Simulation summary

When Ag vacancy diffusion in Ag in Fm-3m, cubic (path: a nearest-neighbour hop) is calculated with DFT-PBEsol (remark: this method missed its lab check), the migration volume (positive if pressure raises the barrier) is 2.8 Å3, the strain derivative of the migration barrier for biaxial strain in the (111) plane (tensile positive), minimum over orientations is -28 meV/%, the maximum ∂Em/∂ε_biax over orientations, (111) plane, tensile strain positive is -18 meV/%, the lower limit over orientations of the slope of hopping barrier versus tensile strain, uniaxial loading along [100] is -55 meV/% and the largest (most positive) strain coefficient of the migration energy among orientations, under uniaxial tension along [100] is 23 meV/%. When O migration by the interstitial mechanism in hcp Ru in P63/mmc (path: the lowest for long-range travel along one line) is calculated with RPBE (remark: the same calculation in PBEsol missed its lab check), the migration volume (positive if pressure raises the barrier) is 0.3 Å3, the biaxial strain sensitivity of the activation energy for migration, (001) plane, tension positive is -274 meV/% and the dE_m/dε (uniaxial stress ∥ [100], tensile ε > 0) is -102 meV/%. We ran DFT-r2SCAN on the P–vacancy pair moving on the As sublattice in zincblende AsGa (path: the lowest for long-range travel, charge +1) (remark: a rival form or path lies close; this method missed its lab check) and found that its migration volume (positive if pressure raises the barrier) is 5.6 Å3, its strain derivative of the migration barrier for biaxial strain in the (001) plane (tensile positive), minimum over orientations is -150 meV/%, its maximum ∂Em/∂ε_biax over orientations, (001) plane, tensile strain positive is 196 meV/%, its lower limit over orientations of the slope of hopping barrier versus tensile strain, uniaxial loading along [110] is -97 meV/% and its largest (most positive) strain coefficient of the migration energy among orientations, under uniaxial tension along [110] is 121 meV/%. We ran DFT-HSE06 on Ru hopping between interstitial positions in c-BN (path: the lowest for long-range travel, charge +1) (remark: a rival form or path lies close; not checked against measurements) and found that its migration volume (positive if pressure raises the barrier) is -1.0 Å3, its strain derivative of the migration barrier for biaxial strain in the (001) plane (tensile positive), minimum over orientations is -1 meV/%, its maximum ∂Em/∂ε_biax over orientations, (001) plane, tensile strain positive is 103 meV/%, its lower limit over orientations of the slope of hopping barrier versus tensile strain, uniaxial loading along [110] is -145 meV/% and its largest (most positive) strain coefficient of the migration energy among orientations, under uniaxial tension along [110] is 162 meV/%. When the Si–vacancy pair moving on the Al sublattice in fcc Al (path: the lowest for long-range travel) is calculated with RPBE (remark: a rival form or path lies close; the same calculation in PBEsol missed its lab check), the migration volume (positive if pressure raises the barrier) is 3.3 Å3, the strain derivative of the migration barrier for biaxial strain in the (111) plane (tensile positive), minimum over orientations is -21 meV/%, the maximum ∂Em/∂ε_biax over orientations, (111) plane, tensile strain positive is -4 meV/%, the lower limit over orientations of the slope of hopping barrier versus tensile strain, uniaxial loading along [100] is -34 meV/% and the largest (most positive) strain coefficient of the migration energy among orientations, under uniaxial tension along [100] is 10 meV/%. We ran DFT-HSE06 on Na hopping between interstitial positions in rocksalt MgO (path: the lowest for long-range travel, charge +1) (remark: a rival form or path lies close; not checked against measurements) and found that its migration volume (positive if pressure raises the barrier) is 2.0 Å3, its strain derivative of the migration barrier for biaxial strain in the (001) plane (tensile positive), minimum over orientations is -326 meV/%, its maximum ∂Em/∂ε_biax over orientations, (001) plane, tensile strain positive is 120 meV/%, its lower limit over orientations of the slope of hopping barrier versus tensile strain, uniaxial loading along [110] is -174 meV/% and its largest (most positive) strain coefficient of the migration energy among orientations, under uniaxial tension along [110] is 57 meV/%. When Al migration by the interstitial mechanism in β-Ga2O3 in C2/m (path: the lowest for long-range travel along one line, charge +3) is calculated with DFT-r2SCAN (remark: a rival form or path lies close; not checked against measurements), the migration volume (positive if pressure raises the barrier) is -0.3 Å3, the biaxial strain sensitivity of the activation energy for migration, (001) plane, tension positive is -32 meV/% and the dE_m/dε (uniaxial stress ∥ [100], tensile ε > 0) is 37 meV/%. We ran DFT-r2SCAN on the Sn–vacancy pair moving on the In sublattice in zincblende InP in F-43m, cubic (path: the lowest for long-range travel, charge -2) (remark: this method missed its lab check) and found that its migration volume (positive if pressure raises the barrier) is 2.2 Å3, its strain derivative of the migration barrier for biaxial strain in the (001) plane (tensile positive), minimum over orientations is -55 meV/%, its maximum ∂Em/∂ε_biax over orientations, (001) plane, tensile strain positive is 85 meV/%, its lower limit over orientations of the slope of hopping barrier versus tensile strain, uniaxial loading along [110] is -33 meV/% and its largest (most positive) strain coefficient of the migration energy among orientations, under uniaxial tension along [110] is 54 meV/%. We ran RPBE on the Mo–vacancy pair moving on the Ta sublattice in Ta in Im-3m, cubic (path: the lowest for long-range travel) (remark: the same calculation in PBEsol missed its lab check) and found that its migration volume (positive if pressure raises the barrier) is 1.2 Å3, its strain derivative of the migration barrier for biaxial strain in the (110) plane (tensile positive), minimum over orientations is -22 meV/%, its maximum ∂Em/∂ε_biax over orientations, (110) plane, tensile strain positive is -5 meV/% and its dE_m/dε (uniaxial stress ∥ [100], tensile ε > 0) is -3 meV/%. When Mg hopping between interstitial positions in theta-Al2O3 in C2/m, monoclinic (path: the lowest for long-range travel along one line, charge +2) is calculated with DFT-r2SCAN (remark: a rival form or path lies close; not checked against measurements), the migration volume (positive if pressure raises the barrier) is 1.3 Å3, the biaxial strain sensitivity of the activation energy for migration, (001) plane, tension positive is -54 meV/% and the dE_m/dε (uniaxial stress ∥ [100], tensile ε > 0) is 1 meV/%. We ran DFT-r2SCAN on B hopping between interstitial positions in C-type O3Sc2 (path: the lowest for long-range travel, charge +3) (remark: a rival form or path lies close; not checked against measurements) and found that its migration volume (positive if pressure raises the barrier) is -2.3 Å3, its strain derivative of the migration barrier for biaxial strain in the (001) plane (tensile positive), minimum over orientations is -78 meV/%, its maximum ∂Em/∂ε_biax over orientations, (001) plane, tensile strain positive is 112 meV/%, its lower limit over orientations of the slope of hopping barrier versus tensile strain, uniaxial loading along [110] is -39 meV/% and its largest (most positive) strain coefficient of the migration energy among orientations, under uniaxial tension along [110] is 107 meV/%. We ran DFT-r2SCAN on vanadium hopping between interstitial positions in diamond cubic Si in Fd-3m, cubic (path: the lowest for long-range travel, charge +2) (remark: this method missed its lab check) and found that its migration volume (positive if pressure raises the barrier) is 8.0 Å3, its strain derivative of the migration barrier for biaxial strain in the (001) plane (tensile positive), minimum over orientations is -67 meV/%, its maximum ∂Em/∂ε_biax over orientations, (001) plane, tensile strain positive is -51 meV/%, its lower limit over orientations of the slope of hopping barrier versus tensile strain, uniaxial loading along [110] is -45 meV/% and its largest (most positive) strain coefficient of the migration energy among orientations, under uniaxial tension along [110] is -3 meV/%. When Be hopping between interstitial positions in bixbyite In2O3 (path: the lowest for long-range travel, charge +2) is calculated with DFT-r2SCAN (remark: a rival form or path lies close; not checked against measurements), the migration volume (positive if pressure raises the barrier) is -5.4 Å3, the strain derivative of the migration barrier for biaxial strain in the (001) plane (tensile positive), minimum over orientations is -35 meV/%, the maximum ∂Em/∂ε_biax over orientations, (001) plane, tensile strain positive is 124 meV/%, the lower limit over orientations of the slope of hopping barrier versus tensile strain, uniaxial loading along [110] is -38 meV/% and the largest (most positive) strain coefficient of the migration energy among orientations, under uniaxial tension along [110] is 122 meV/%. We ran DFT-HSE06 on Mn hopping between interstitial positions in wurtzite GaN in P6_3mc, hexagonal (path: the lowest for long-range travel within one plane, charge +2) (remark: a rival form or path lies close; not checked against measurements) and found that its migration volume (positive if pressure raises the barrier) is 4.7 Å3. When Be migration by the interstitial mechanism in C in Fd-3m (path: the lowest for long-range travel, charge +2) is calculated with DFT-PBEsol (remark: the same calculation in r2SCAN missed its lab check), the migration volume (positive if pressure raises the barrier) is 1.3 Å3, the biaxial strain sensitivity of the activation energy for migration, (001) plane, tension positive is -63 meV/%, the lower limit over orientations of the slope of hopping barrier versus tensile strain, uniaxial loading along [110] is -72 meV/% and the largest (most positive) strain coefficient of the migration energy among orientations, under uniaxial tension along [110] is 10 meV/%. We ran DFT-r2SCAN on O hopping between interstitial positions in fcc Cu (path: the lowest for long-range travel) (remark: the same calculation in PBEsol missed its lab check) and found that its migration volume (positive if pressure raises the barrier) is 1.7 Å3, its strain derivative of the migration barrier for biaxial strain in the (111) plane (tensile positive), minimum over orientations is -127 meV/%, its maximum ∂Em/∂ε_biax over orientations, (111) plane, tensile strain positive is 12 meV/% and its dE_m/dε (uniaxial stress ∥ [100], tensile ε > 0) is -3 meV/%. When Ag hopping between interstitial positions in CuAu-I ordered As2GaIn in P-4m2, tetragonal (an ordered alloy, path: the lowest for long-range travel, charge +1) is calculated with DFT-HSE06 (remark: a rival form or path lies close; not checked against measurements), the migration volume (positive if pressure raises the barrier) is 3.4 Å3, the biaxial strain sensitivity of the activation energy for migration, (001) plane, tension positive is -13 meV/%, the smallest (signed) strain coefficient of the migration barrier over all orientations, uniaxial tension along tetragonal [100] is -25 meV/% and the largest (most positive) strain coefficient of the migration barrier over all orientations, uniaxial tension along tetragonal [100] is 12 meV/%. We ran DFT-PBEsol on the Sc–vacancy pair moving on the Al sublattice in wurtzite AlN in P6_3mc, hexagonal (path: the lowest for long-range travel within one plane, charge -3) (remark: a rival form or path lies close; not checked against measurements) and found that its migration volume (positive if pressure raises the barrier) is -0.7 Å3, its biaxial strain sensitivity of the activation energy for migration, (001) plane, tension positive is 174 meV/%, its lower limit over orientations of the slope of hopping barrier versus tensile strain, uniaxial loading along [100] is 5 meV/% and its largest (most positive) strain coefficient of the migration energy among orientations, under uniaxial tension along [100] is 158 meV/%. When Ge migration by the vacancy mechanism in 4H-SiC in P63mc (path: the lowest for long-range travel, on Si's site, paired with a vacancy of Si, charge 0) is calculated with DFT-r2SCAN (remark: a rival form or path lies close; the pair may not be bound; not checked against measurements), the migration volume (positive if pressure raises the barrier) is 10.5 Å3. When the S–vacancy pair moving on the N sublattice in β-N4Si3 (path: the lowest for long-range travel, charge +2) is calculated with DFT-r2SCAN (remark: a rival form or path lies close; not checked against measurements), the migration volume (positive if pressure raises the barrier) is 2.5 Å3, the biaxial strain sensitivity of the activation energy for migration, (001) plane, tension positive is -215 meV/%, the lower limit over orientations of the slope of hopping barrier versus tensile strain, uniaxial loading along [100] is -257 meV/% and the largest (most positive) strain coefficient of the migration energy among orientations, under uniaxial tension along [100] is 155 meV/%. When Pd migration by the vacancy mechanism in Mo in Im-3m (path: the lowest for long-range travel, on Mo's site, paired with a vacancy of Mo) is calculated with DFT-r2SCAN (remark: the same calculation in PBEsol missed its lab check), the migration volume (positive if pressure raises the barrier) is 0.4 Å3, the strain derivative of the migration barrier for biaxial strain in the (110) plane (tensile positive), minimum over orientations is -73 meV/%, the maximum ∂Em/∂ε_biax over orientations, (110) plane, tensile strain positive is 58 meV/% and the dE_m/dε (uniaxial stress ∥ [100], tensile ε > 0) is -3 meV/%. We ran DFT-r2SCAN on C hopping between interstitial positions in wurtzite BeO (path: the lowest for long-range travel, charge -2) (remark: a rival form or path lies close; not checked against measurements) and found that its migration volume (positive if pressure raises the barrier) is 0.9 Å3, its biaxial strain sensitivity of the activation energy for migration, (001) plane, tension positive is 30 meV/%, its lower limit over orientations of the slope of hopping barrier versus tensile strain, uniaxial loading along [100] is -73 meV/% and its largest (most positive) strain coefficient of the migration energy among orientations, under uniaxial tension along [100] is 137 meV/%. When Zn hopping between interstitial positions in Cu2O in Pn-3m, cubic (path: the lowest for long-range travel, charge 0) is calculated with DD-r2SCAN (remark: a rival form or path lies close; not checked against measurements), the migration volume (positive if pressure raises the barrier) is 2.6 Å3, the strain derivative of the migration barrier for biaxial strain in the (001) plane (tensile positive), minimum over orientations is -15 meV/%, the maximum ∂Em/∂ε_biax over orientations, (001) plane, tensile strain positive is 15 meV/%, the lower limit over orientations of the slope of hopping barrier versus tensile strain, uniaxial loading along [110] is -64 meV/% and the largest (most positive) strain coefficient of the migration energy among orientations, under uniaxial tension along [110] is 55 meV/%. When Br migration by the interstitial mechanism in zinc-blende SiGe in F-43m (an ordered alloy, path: the lowest for long-range travel, charge +1) is calculated with DFT-HSE06 (remark: a rival form or path lies close; an unconfirmed saddle; not checked against measurements), the migration volume (positive if pressure raises the barrier) is 3.7 Å3, the strain derivative of the migration barrier for biaxial strain in the (001) plane (tensile positive), minimum over orientations is -65 meV/%, the maximum ∂Em/∂ε_biax over orientations, (001) plane, tensile strain positive is 53 meV/%, the lower limit over orientations of the slope of hopping barrier versus tensile strain, uniaxial loading along [110] is -62 meV/% and the largest (most positive) strain coefficient of the migration energy among orientations, under uniaxial tension along [110] is 61 meV/%. When C migration by the interstitial mechanism in cubic Y2O3 in Ia-3 (path: the lowest for long-range travel, charge +4) is calculated with DFT-PBEsol (remark: a rival form or path lies close; not checked against measurements), the migration volume (positive if pressure raises the barrier) is -3.3 Å3, the strain derivative of the migration barrier for biaxial strain in the (001) plane (tensile positive), minimum over orientations is -59 meV/%, the maximum ∂Em/∂ε_biax over orientations, (001) plane, tensile strain positive is 82 meV/%, the lower limit over orientations of the slope of hopping barrier versus tensile strain, uniaxial loading along [110] is -43 meV/% and the largest (most positive) strain coefficient of the migration energy among orientations, under uniaxial tension along [110] is 84 meV/%. When Fe migration by the interstitial mechanism in HfO2 in Pca21 (path: the lowest for long-range travel along one line, charge +3) is calculated with DFT-PBEsol (remark: a change of spin could lower the barrier; a rival form or path lies close; not checked against measurements), the migration volume (positive if pressure raises the barrier) is -2.9 Å3. When the Al–vacancy pair moving on the Nb sublattice in Nb in Im-3m, cubic (path: the lowest for long-range travel) is calculated with DFT-r2SCAN (remark: a rival form or path lies close; an unconfirmed saddle; the same calculation in PBEsol missed its lab check), the migration volume (positive if pressure raises the barrier) is 1.5 Å3, the strain derivative of the migration barrier for biaxial strain in the (110) plane (tensile positive), minimum over orientations is -65 meV/%, the maximum ∂Em/∂ε_biax over orientations, (110) plane, tensile strain positive is 50 meV/% and the dE_m/dε (uniaxial stress ∥ [100], tensile ε > 0) is -5 meV/%. When Co hopping between interstitial positions in GaInO4Zn in P2/m, monoclinic (with its cations ordered, path: the lowest for long-range travel along one line, charge +2) is calculated with DFT-r2SCAN (remark: a rival form or path lies close; not checked against measurements), the migration volume (positive if pressure raises the barrier) is -1.0 Å3. We ran DFT-PBEsol on Se migration by the vacancy mechanism in diamond-cubic Ge in Fd-3m (path: the lowest for long-range travel, on Ge's site, paired with a vacancy of Ge, charge -2) (remark: the same calculation in r2SCAN missed its lab check) and found that its migration volume (positive if pressure raises the barrier) is -2.6 Å3, its strain derivative of the migration barrier for biaxial strain in the (001) plane (tensile positive), minimum over orientations is 4 meV/%, its maximum ∂Em/∂ε_biax over orientations, (001) plane, tensile strain positive is 18 meV/%, its lower limit over orientations of the slope of hopping barrier versus tensile strain, uniaxial loading along [110] is -22 meV/% and its largest (most positive) strain coefficient of the migration energy among orientations, under uniaxial tension along [110] is 38 meV/%. When F hopping between interstitial positions in fcc Au (path: the lowest for long-range travel) is calculated with DFT-PBEsol (remark: this method missed its lab check), the migration volume (positive if pressure raises the barrier) is -0.6 Å3, the strain derivative of the migration barrier for biaxial strain in the (111) plane (tensile positive), minimum over orientations is -34 meV/%, the maximum ∂Em/∂ε_biax over orientations, (111) plane, tensile strain positive is 16 meV/% and the dE_m/dε (uniaxial stress ∥ [100], tensile ε > 0) is 0 meV/%. When the Cu–vacancy pair moving on the Ti sublattice in alpha-Ti in P6_3/mmc, hexagonal (path: the lowest for long-range travel within one plane) is calculated with DFT-r2SCAN (remark: a rival form or path lies close; the same calculation in PBEsol missed its lab check), the migration volume (positive if pressure raises the barrier) is 0.9 Å3, the biaxial strain sensitivity of the activation energy for migration, (001) plane, tension positive is -75 meV/%, the lower limit over orientations of the slope of hopping barrier versus tensile strain, uniaxial loading along [100] is -48 meV/% and the largest (most positive) strain coefficient of the migration energy among orientations, under uniaxial tension along [100] is 26 meV/%. When the Pt–vacancy pair moving on the Ti sublattice in C54-Si2Ti (path: the lowest for long-range travel along one line) is calculated with DFT-PBEsol (remark: a rival form or path lies close; not checked against measurements), the migration volume (positive if pressure raises the barrier) is 8.5 Å3, the biaxial strain sensitivity of the activation energy for migration, (001) plane, tension positive is -123 meV/% and the dE_m/dε (uniaxial stress ∥ [100], tensile ε > 0) is -63 meV/%.